Calculated properties

1. bare a-InGaZnO4, O atom (bonded to H and C, and to Zn of the surface; donating an H bond to O) of intact adsorbed iPrOH, coverage 0.86 per nm²: PBEsol ΔSCF on r2SCAN+rVV10 geometries (remark: not checked against measurements; one small patch, and a learned potential made the glass) core-level O 1s binding-energy shift (relative to O bonded to H and C in gaseous iPrOH) 0.10 eV